formula & space group & system & functional & v$_{median}$ of heat carriers along the axis of smallest κ [km/s] & median relaxation time of heat-carrying phonons along the lowest-κ direction [ps] \\
\hline
CrW2Te2Se4 & Pc & at 600 K & r²SCAN+rVV10 & 1.1 & 51 \\